DFT results

Cr2Ti3 in No. 166 by HSE06 hybrid DFT → computed energy gap 0.00 eV